Simulation summary

Compound	System	Theory	Remark	Energy of the crystal that it was cut from relative to the bulk monoclinic (P21/c) phase [meV per cation]
freestanding (100)-oriented cubic Fm-3m HfO₂ thin film with a thickness of 6 cation layers	surface loading of 1 H₂O for every 25 Å² of each face	LDA on r2SCAN+rVV10 geometries	not checked against measurements	166.0